DFT results

| Crystal | Symmetry | System | Functional | ¹¹B nuclear quadrupole coupling eQV_zz/h [MHz] | EFG asymmetry (V$_{xx}$ − V$_{yy}$)/V$_{zz}$ | Spin density integrated over the atom's Voronoi cell [electrons] | s-projected spin magnetization within the atom's PAW sphere [electrons] | p contribution to the site's PAW-sphere spin magnetisation [electrons] |
|---|---|---|---|---|---|---|---|---|
| h-BN | P63/mmc | Si on B's site next to a vacancy of N, at the measured lattice, charge +1, spin 1/2, about C2 symmetry, nucleus: B with 3 N at 1.43 to 1.44 Å, 2.45 Å from the atom with the most spin, mean of 2 alike | hybrid DFT (HSE06) | 3.72 | 0.18 | 0.012 | 0.003 | 0.009 |